| Formula | Symmetry | System | Functional | Isotropic ¹H hyperfine coupling a [MHz] | Axial ¹H hyperfine coupling b (A∥ = a + 2b) [MHz] | Net spin on the atom (in its Voronoi cell) [electrons] |
|---|---|---|---|---|---|---|
| wurtzite AlN | P6_3mc, hexagonal | H_i–V_Al, charge 0, spin 1, about Cs symmetry, nucleus: H with 1 N at 1.03 Å, part of the defect, 2.65 Å from the atom with the most spin | r2SCAN on HSE06 geometries | 0.70 | -1.00 | 0.009 |